Calculated properties

an As vacancy with added H near the interface of Al2O3 on cation-terminated In0.5Ga0.5As(001), 2.0 Å into the In0.5Ga0.5As from interface 1, the upper cation-terminated (001) face of In0.5Ga0.5As against Al2O3 by HSE06 (remark: one site in one model; includes a wider rearrangement of the stack; the passivant doesn't stay bonded at the defect; its depth differs with its charge; not checked against measurements) -> H dissociation energy to an interstitial site 7.3 Å into In₀.₅Ga₀.₅As, EF at EV of In₀.₅Ga₀.₅As (positive if bound) 0.66 eV
a-InZnO (In:Zn = 1:5), Zn atom (bonded to 4 O; 3.77 Å from the defect) at an O vacancy (charge +2; the missing O was bonded to 4 Zn; nearest metals Zn at 1.9 Å, Zn at 2.0 Å, Zn at 2.1 Å, Zn at 2.9 Å and Zn at 3.3 Å) by LAK on r2SCAN geometries (remark: such values missed their lab check; a learned potential made the glass) -> ⁶⁷Zn C_Q 25.4 MHz
a-InGaZnO (In:Ga:Zn = 1:1:2), O atom (bonded to 3 In and 1 Zn; 3.66 Å from the defect) at an O vacancy holding two H (charge +2; as one H on metal and a hydroxyl; the missing O was bonded to 1 Ga and 2 Zn; nearest metals Ga at 1.9 Å, Zn at 2.0 Å, Zn at 2.5 Å, Ga at 3.3 Å and Zn at 3.4 Å) by r2SCAN (remark: not checked against measurements; a learned potential made the glass; without the cell's charged background, about 0.2 eV higher per unit of positive charge; with the core hole its sign may differ) -> initial-state contribution to the O 1s binding energy shift from the average over O atoms in the defect-free film -0.24 eV, defect-induced initial-state shift in the O 1s binding energy of the same atom 0.18 eV
InGaZnO₄ glass, reaction Ga-O + HCl → Ga-Cl + H-O of one molecule with one Ga-O bond, at a 1.92 Å Ga–O bond taken as representative, attacked Ga coordinated to 5 O, leaving O to 1 Ga, 2 Zn and 1 In at angles of 102°, 105° and 109° to the bond by PBE0-D3(BJ) on r2SCAN+rVV10 geometries (remark: a learned potential made the glass; the molecule falls apart with no barrier; the attacked bond doesn't fully break) -> calculated zone-centre energy gap of the cell at the product geometry 3.21 eV
a-InGaO (In:Ga = 1:5), H atom (neighbours Ga at 1.74 Å (which has 4 O), In at 1.99 Å (5 O); nearest O at 2.48 and 2.48 Å) at an O vacancy holding two H (charge 0; as two H on metals; the missing O was bonded to 1 In and 2 Ga; nearest metals Ga at 2.0 Å, In at 2.0 Å, Ga at 2.4 Å, Ga at 3.0 Å and Ga at 3.2 Å) by LAK on r2SCAN geometries (remark: such values missed their lab check, which had only other elements; a learned potential made the glass) -> quadrupolar coupling C_Q(²H) 0.040 MHz, quadrupolar asymmetry parameter ηQ 0.84
zinc blende gallium phosphide, H–Zn defect pair (Hᵢ–Zn_{Ga}), Q = -1, S = 1/2, point group ~Cs by HSE06 (remark: this charge is never the stable one) -> net unpaired spin on all gallium atoms combined 0.42 electrons, net unpaired spin on all hydrogen atoms combined 0.21 electrons, net unpaired spin on all phosphorus atoms combined 0.34 electrons, net unpaired spin on all zinc atoms combined 0.03 electrons
surface reaction between WCl₅* and AlH₃Cl* giving WHCl₅* and AlH₂Cl* on tungsten (110) by r2SCAN+rVV10//rev-vdW-DF2 (remark: the same calculation in rev-vdW-DF2 missed its lab check; the path's real top is probably higher; only an estimate, as no saddle converged; the top lies below the separated reactants or products) -> reaction barrier referenced to the separately adsorbed reactants 0.93 eV
an O vacancy near the interface of orthorhombic HfO2(100) on amorphous SiO2, 0.7 Å into the orthorhombic HfO2 from interface 1, total charge +2, reaction: H in the O vacancy + H on a nearby anion → the vacancy + H2 by HISS + transition-state theory with a kT/h prefactor (remark: one path at one site in one model; not checked against measurements) -> log10 of the ZPE-corrected forward rate constant in s⁻¹ at 125 °C -1.4, log10 of the ZPE-corrected forward rate constant in s⁻¹ at 400 °C 4.7, decadic logarithm of the ZPVE-corrected rate constant of the reverse reaction in s⁻¹ at 125 °C 10.2, decadic logarithm of the ZPVE-corrected rate constant of the reverse reaction in s⁻¹ at 400 °C 11.5
orthorhombic MgZnO₂ (Pmc2₁) doped with Mo at 3.12% of the Mg sites, i.e. 6.6×10²⁰ Mo per cm³, ordered alloy, periodic array of neutral dopants, at the undoped r2SCAN lattice, site symmetry 1, no spin-orbit coupling by TASK on r2SCAN geometries (remark: not checked against measurements; another form is close in energy, and other methods may prefer it; dopant states pin the Fermi level, so the carrier count is an estimate) -> calculated second-lowest majority-spin in-gap impurity band, mean energy above the VBM 2.49 eV, calculated lower edge of the second-lowest majority-spin in-gap impurity band relative to the valence band maximum 2.49 eV, calculated upper band edge of the second-lowest majority-spin defect band in the gap, relative to the valence band top 2.49 eV, filling of the second-lowest majority-spin impurity band in the gap 100 %, second-lowest majority-spin in-gap impurity-band weight on Mo 77 %, fraction of the second-lowest majority-spin in-gap impurity band localized on the neighbors of Mo 16 %
aluminum (Al) (Fm3̄m, #225), vacancy-mediated Ca diffusion, occupying the Al lattice site, associated with a missing Al atom by r2SCAN -> local magnetic moment on Ca in the most stable configuration 0 μ_B, ΔV_rel (ground state) 13.1 Å³, shortest Ca-Al distance in the lowest-energy state 2.89 Å
hexagonal lanthanum oxide (P3̄m1, #164), vacancy–Al defect pair (Vac_{O}–Al_{La}), charge +1, spin 1/2, on the O site with 6 La at a mean 2.73 Å, about Cs symmetry, nucleus: La with 6 O at 2.34 to 2.77 Å, 3.89 Å from the atom with the most spin, mean of 2 alike by HSE06 -> Voronoi atomic spin population ρ 0.151 electrons, s-projected spin magnetization within the atom's PAW sphere 0.004 electrons, Np↑ − Np↓ in the atom's PAW sphere 0.010 electrons, d-orbital spin population in the atom's PAW sphere 0.023 electrons, f-electron spin density integrated over the atomic PAW sphere 0.006 electrons
rutile germanium dioxide, Cu incorporated on the Ge sublattice (Cu_{Ge}), N↑ − N↓ equivalent to 3 μB at q = 0 and 2 μB at q = -1 by HISS (remark: the carrier changes its orbital on the way; such barriers missed their lab check, and real ones can be far lower) -> classical electron-capture energy barrier from the crossing of the configuration-coordinate curves, initial charge 0 2.22 eV, Marcus-theory energy barrier to electron capture, initial charge 0 1.50 eV, Marcus barrier for hole capture in charge state -1 0.02 eV
orthorhombic MgZnO₂ (Pmc2₁) doped with F at 1.56% of the O sites, i.e. 6.6×10²⁰ F per cm³, ordered alloy, periodic array of neutral dopants, site beside 2 Mg and 2 Zn, at the undoped r2SCAN lattice, site symmetry m, no spin-orbit coupling by LAK on r2SCAN geometries (remark: not checked against measurements; another form is close in energy, and other methods may prefer it) -> dopant scattering strength for electrons 0.78 eV from the band edge at scattering vector 0.56 Å⁻¹, as rms matrix element times cell volume 110 eV Å³
MoCl₅* → MoCl₄* + Cl* on Mo(321) precovered with 7.2 CO/nm², supercell area of 1.11 nm² by optB88-vdW//rev-vdW-DF2 (remark: the same calculation in rev-vdW-DF2 missed its lab check on clean surfaces' barriers; the layer rearranges into a higher form than its reference, and a lower one may exist; the clean surface's value is doubtful) -> change in apparent activation energy relative to the clean surface, both measured from the gas phase 2.63 eV
gas-phase dissociative ionization e⁻ + BCl(NMe2) → BCl + NMe2⁺ (rearranged) + 2 e⁻ by ωB97M-V//ωB97X-D3(BJ) (remark: not checked against measurements) -> 0 K thermochemical threshold energy 9.31 eV
the gas-phase dissociative electron attachment e⁻ + Mg(NH2)(OtBu) → Mg(OtBu) + NH2⁻ by CCSD(T)//ωB97X-D3(BJ) (remark: not checked against measurements) -> 0 K thermochemical threshold energy 2.86 eV
O₂ dissociation (O₂* → 2 O*) on Ir(211) with 1.8 preadsorbed CH₂CHCH₂ per nm², supercell area of 1.09 nm² by RPBE//rev-vdW-DF2 (remark: no saddle was found on the path) -> barrier along the proposed path, relative to the adsorbed reactant 0.01 eV, proposed-path peak energy vs. separately adsorbed products 2.38 eV
wurtzite gallium nitride (P6₃mc, #186), Li incorporated on the Ga sublattice (Li_{Ga}), charge -2, C3v symmetry, local vibrational mode: the 3rd highest of 7, 2-fold degenerate, in a phonon gap by RPBE at r2SCAN's lattice (remark: its lab check passed, but had no case like this) -> vibrational frequency in the harmonic approximation 544 cm^-1
gaseous BH3(NH3), name: amminetrihydridoboron by binary-encounter-Bethe (BEB) theory on Hartree-Fock orbitals with an ωB97M-V threshold (remark: this method missed its lab check) -> σ_max (total electron-impact ionization) 6.55 Å²
surface reaction Al(CH₃CH(CH₂)CH₃)(C5H4C2H5)(ad) → Al(CH₃CH(CH₂)CH₃)(ad) + C5H4C2H5(ad) on Al/Ru-terminated RuAl (110) by harmonic transition-state theory on r2SCAN+rVV10//rev-vdW-DF2 (remark: the same calculation in rev-vdW-DF2 missed its lab check on barriers; an adsorbate's ring lies on the surface, and has nearly left its metal; the slab's lower magnetic state isn't used) -> decadic logarithm of the forward rate coefficient in s⁻¹ at 200 °C 11.2, decadic logarithm of the forward rate coefficient in s⁻¹ at 300 °C 11.6, decadic logarithm of the forward rate coefficient in s⁻¹ at 400 °C 11.8
4H-SiC (P63mc) with Mg on 1.56% of the C sites (7.6×10²⁰ cm⁻³), periodic array of neutral dopants, site beside 4 Si (hexagonal), at the undoped r2SCAN lattice, site symmetry m, no spin-orbit coupling by HSE06 on r2SCAN geometries (remark: not checked against measurements; another form is close in energy, and other methods may prefer it) -> calculated mean position of the second-lowest minority-spin-channel impurity band within the gap with respect to the valence-band top 2.78 eV, calculated E_bottom of the second-lowest minority-spin in-gap impurity band measured from the VBM 2.71 eV, calculated E_max of the second-lowest minority-spin gap-state band above the VB edge 2.81 eV, band filling of the second-lowest minority-channel impurity band inside the gap 0.0 %, Mg share of the second-lowest minority-spin impurity band in the gap 7 %, weight of the second-lowest minority-spin in-gap impurity band on the atoms neighboring Mg 41 %
silicon (Si) (Fd3̄m, #227), Cr_i at the core of the vacancy-type Frank partial dislocation, Burgers vector 1/3⟨111⟩, line along ⟨110⟩, fault plane (111), core structure: 5/7 ring, with every atom fourfold, one defect per 15.4 Å of line by r2SCAN (remark: not checked against measurements) -> (+1/0) transition level above the bulk valence band maximum for the defect at the dislocation core 0.33 eV, bulk defect level (+1/0) above Ev 0.71 eV
wurtzite ZnO(0001) sandwiched between short-circuited Hf(0001) electrodes, 8 cation planes thick, hcp Hf strained to fit the film, single domain, planes counted from the interface that the polarization points away from by r2SCAN+rVV10 (remark: not checked against measurements; an interface reacted) -> mean QTAIM charge of the cations in cation plane 7 0.91 e, mean QTAIM charge of the cations in cation plane 8 0.31 e
reaction Al(CH3)* → Al* + CH3* on Al/Rh-terminated RhAl(110) precovered with 4.0 Cl per nm², supercell area of 1.01 nm² by harmonic transition-state theory on optB88-vdW//rev-vdW-DF2 (remark: the same calculation in rev-vdW-DF2 missed its lab check on clean surfaces' barriers; the barrier may be too high, as the path starts above the reactants' lowest state) -> decadic logarithm of the forward rate coefficient in s⁻¹ at 200 °C -6.6, decadic logarithm of the forward rate coefficient in s⁻¹ at 300 °C -3.4, decadic logarithm of the forward rate coefficient in s⁻¹ at 400 °C -1.1